[MACE-MPA-0 (machine-learned potential)] BaPbZrHfO6 [Pmmm, #47]: lowest optical phonon at the zone centre (negative if imaginary) = -101.5 cm⁻¹
[mBJ] LaScNb2O8 [I-4] (remark: doubtful): mean electron mass = 4.31 m_e
[MACE-MPA-0 (machine-learned potential)] ordered CrSe0.5Te0.5 [Pmn2_1, #31], uniaxially strained by +2.4% along [100] (remark: doubtful): volume = 21.6 Å³/atom
[PET-OMat-S (machine-learned potential)] VFe2Al [I4/mmm, #139], fixed MnFe2Al cell: shear modulus (Hill average) = 138.2 GPa, Young's modulus (Hill average) = 343.8 GPa, elastic constant C11 = 406.9 GPa, elastic constant C12 = 134.4 GPa, elastic constant C13 = 129.9 GPa, elastic constant C33 = 412.6 GPa
[PET-OMat-S+D3(BJ) (machine-learned potential)] Na2CdSe2 [Ibam]: bulk modulus = 27 GPa
[PBE] InSb3Se2Te4 [Pm, #6] (remark: doubtful: it includes the strain energy of another functional's geometry): energy of formation = -0.18 eV/atom
[PBE] Hg2In2O5, sheet: ionization energy = 7.36 eV
[r²SCAN+D3(BJ)] HfZrTi2Se8 [P3m1, #156], under biaxial strain of +2% in the (0001) plane: lattice constant a = 3.737 Å, lattice constant c = 24.08 Å, density = 5.686 g/cm³, mean distance to the nearest neighbour = 2.631 Å, shortest distance from Ti to its first shell of neighbours = 2.593 Å, longest distance from Ti to its first shell of neighbours = 2.593 Å
[PBEsol] Fe7Co4Ni3 [P4/mmm], at 4 GPa: lattice constant a = 2.838 Å, lattice constant c = 18.77 Å, density = 8.816 g/cm³, mean distance to the nearest neighbour = 2.410 Å, shortest distance from Fe to its first shell of neighbours = 2.405 Å, longest distance from Fe to its first shell of neighbours = 2.838 Å
[PBE+D3(BJ)] CuHFCl [R3m, #160], under biaxial strain of +1% in the (0001) plane (remark: doubtful): hole mass (harmonic mean over directions) = 0.867 m_e
[LDA] BN [P6_3/mmc, #194] (remark: doubtful): hole mass (harmonic mean over directions) = 0.901 m_e
[r²SCAN] Pb6TeS2Se3 [Cm, #8]: calculated smallest direct gap = 1.062 eV
[PBEsol] SrRuO2S [P4/mmm, #123] (remark: doubtful): largest spin moment on one atom = 0.268 μB
[r²SCAN] half-Heusler YNiBi [F-43m, #216]: volume = 22.4 Å³/atom
[r²SCAN] W2MoSi6 [C2/m, #12]: lowest optical phonon at the zone centre (negative if imaginary) = 131.8 cm⁻¹
[PBEsol] Co2Ni6Si3Ge [P3m1, #156], under an applied pressure of 5 GPa: density of states within about 0.4 eV of the Fermi level = 0.613 states/eV per atom